crystal & symmetry & case & method & remark & result & measured \\
\hline
Mo4 Ta1 W5 & #123 & -1.5% isotropic strain within the (001) plane & r2SCAN & doubtful & mean density of states in a window of roughly ±0.2 eV centred on EF 0.484 states/eV per atom & - \\
Cs1 F6 Ge1 Li1 & #149 & - & PBEsol & - & VRH shear modulus G 12.44 GPa; VRH-averaged elastic modulus E 32.50 GPa; c11 44.97 GPa; c12 19.33 GPa; c13 17.91 GPa & - \\
BaZr4O9 & Pmmn & - & r2SCAN & - & ρ_calc 4.952 g/cm³; average nearest-neighbor distance 2.063 angstrom; length of lattice vector a 3.997 angstrom; lattice parameter b 15.93 angstrom; unit-cell edge length c 6.808 angstrom; Zr-site bond length averaged over the 6 nearest neighbours 2.117 angstrom & - \\
Be1 Mn2 Se2 Te1 & #156 & - & r2SCAN & not the ground state & wavenumber of the lowest-lying optical phonon at the Brillouin zone centre (negative if imaginary) 40.10 cm⁻¹ & - \\
Cd1 Cl6 Rb1 Sb1 & #149 & +1.2% isotropic strain within the (0001) plane & r2SCAN & - & E(ε) − E(0) 0.844 meV per atom; mean in-plane normal stress in the tension-positive convention 0.356 GPa & - \\
Pb1 S4 Zn3 & #160 & - & PET-OMAD-S (machine-learned potential) & - & average volume per atom 22.1 A^3/atom & - \\
wolframite NiWO4 & - & under 4 GPa & r2SCAN & - & calculated E_gap 1.58 eV & NiWO4 (wolframite, P2/c) at ambient pressure: band gap 2.97 eV \\
Ta8 V1 & #139 & - & PET-OMAD-S (machine-learned potential) & - & VRH shear modulus G 28.32 GPa; VRH-averaged elastic modulus E 80.63 GPa; c11 212.7 GPa; c12 155.8 GPa; c13 156.7 GPa; c33 214.9 GPa & - \\
Cu2 Mn1 Ni5 & #139 & under 8 GPa & PBEsol & - & mean density of states in a window of roughly ±0.2 eV centred on EF 1.152 states/eV per atom; spin polarization P close to the Fermi level -0.53 %; largest local magnetic moment (spin contribution) 2.771 μ_B & - \\
Ga1 La3 & #123 & - & LDA & - & incompressibility 39 GPa & - \\
Ag1 Al1 S2 & #115 & - & r²SCANh & doubtful: it includes the strain energy of another functional's geometry & energy relative to the ordered I-42d structure 38.83 meV per atom & - \\
Ge1 Li2 Pb1 S3 Se1 & #36 & ordering with Cm symmetry, 39% of pairs unlike & PBEsol & - & ΔEf -0.81 eV per atom & - \\